RPBE predicts that a (001)-oriented B20 nickel monosilicide surface (slab thickness = 8.9 Å) has a DOS near E_F (about ±0.2 eV) of 0.320 states/eV per atom. PBE predicts that a (10-10)-oriented 1T-platinum ditelluride surface (slab thickness = 7.0 Å) has a DOS near E_F (about ±0.2 eV) of 0.187 states/eV per atom. BLYP gives the (11-20) surface of GeSiCSn in R3m (5.6 Å film) a DOS near E_F (about ±0.2 eV) of 0.435 states/eV per atom. optB88-vdW predicts that C54 TiGe2 in Fddd has a DOS near E_F (about ±0.2 eV) of 0.354 states/eV per atom. LDA predicts that the (111) surface of In in Im-3m (10.7 Å film) has a DOS near E_F (about ±0.2 eV) of 0.532 states/eV per atom. LDA gives a (11-20)-oriented SnCdTe2 surface in R-3m (slab thickness = 6.5 Å) a DOS near E_F (about ±0.2 eV) of 0.341 states/eV per atom. PBE predicts that the (11-20) surface of Ti2CSn MAX phase in P63/mmc (7.9 Å film) has a DOS near E_F (about ±0.2 eV) of 0.584 states/eV per atom. PBE gives a (10-10)-oriented CoNi2Si6 surface in P-3m1 (slab thickness = 9.9 Å) (remark: doubtful) a DOS near E_F (about ±0.2 eV) of 0.304 states/eV per atom. PBEsol gives a (010)-oriented HfTiSiGe surface in Pm (slab thickness = 16.5 Å) a DOS near E_F (about ±0.2 eV) of 0.455 states/eV per atom. LDA (VWN) gives PdAu3 in I4/mmm a DOS near E_F (about ±0.2 eV) of 0.327 states/eV per atom and an average v_F of 9.163 10⁵ m/s. LDA predicts that ω-titanium has a DOS near E_F (about ±0.2 eV) of 0.974 states/eV per atom and an average v_F of 2.425 10⁵ m/s. PBE predicts that a (010)-oriented ordered Hf0.25Ti0.75N surface in C2/m (slab thickness = 4.6 Å) has a DOS near E_F (about ±0.2 eV) of 0.603 states/eV per atom. PBE predicts that a 2D form of TaTe2 (tantalum ditelluride) in P63/mmc (3 ML) has a DOS near E_F (about ±0.2 eV) of 0.829 states/eV per atom. revPBE predicts that a (001)-oriented surface of vanadium dioxide(B) in C2/m (slab thickness = 12.3 Å) has a DOS near E_F (about ±0.2 eV) of 0.439 states/eV per atom, a spin polarisation near the Fermi level of 99.89 % and a maximum local spin moment of 1.322 μ_B. PBEsol gives the (100) surface of HfTiSi2 in Pmn21 (3.7 Å film) a DOS near E_F (about ±0.2 eV) of 0.727 states/eV per atom. r²SCAN+D3(BJ) gives silver subfluoride (Ag2F) in P-3m1 a DOS near E_F (about ±0.2 eV) of 0.110 states/eV per atom.